First-principles data

a dielectric-dependent hybrid with spin–orbit coupling gives SrZrO3/PbZr0.75Ti0.25O3 on SrZrO3(001) (remark: this method failed a lab check: barrier for electrons) a conduction band offset of PbZr$_{0.75}$Ti$_{0.25}$O$_3$ with respect to SrZrO$_3$ of -1.36 eV. a dielectric-dependent hybrid with spin–orbit coupling gives SrHfO3/BaSnO3 on BaSnO3(001) (remark: this method failed a lab check: barrier for electrons) a conduction band offset of BaSnO$_3$ with respect to SrHfO$_3$ of -3.38 eV. HSE06 with spin–orbit coupling predicts that the interface of GaSb with In$_{0.625}$Al$_{0.1875}$Ga$_{0.1875}$As, pseudomorphic on GaSb(001) has a conduction band offset of In$_{0.625}$Al$_{0.1875}$Ga$_{0.1875}$As with respect to GaSb of -0.638 eV, a valence band offset of GaSb with respect to In$_{0.625}$Al$_{0.1875}$Ga$_{0.1875}$As of 0.550 eV, a calculated E$_g$(GaSb) of 0.589 eV and a calculated E$_g$(In$_{0.625}$Al$_{0.1875}$Ga$_{0.1875}$As) of 0.501 eV. HSE06 with spin–orbit coupling gives In0.3125Ga0.6875As0.375P0.625/GaAs on In0.125Al0.875As(001) a conduction band offset of GaAs with respect to In$_{0.3125}$Ga$_{0.6875}$As$_{0.375}$P$_{0.625}$ of -0.0843 eV, a valence band offset of In$_{0.3125}$Ga$_{0.6875}$As$_{0.375}$P$_{0.625}$ with respect to GaAs of -0.241 eV, a calculated E$_g$(In$_{0.3125}$Ga$_{0.6875}$As$_{0.375}$P$_{0.625}$) of 1.46 eV and a calculated E$_g$(GaAs) of 1.14 eV.